DFT results

Compound	Symmetry	Method	Remark	Bulk over shear modulus	Longitudinal sound speed [km/s]	Transverse sound speed [km/s]	Mean sound speed [km/s]	Debye temperature [K]	Minimum lattice thermal conductivity [W/(m K)]
orthorhombic La2Ag3Au	Pmm2	r²SCAN	metallic, and in good metals electrons carry most of the heat	3.88	3.13	1.37	1.55	158	0.39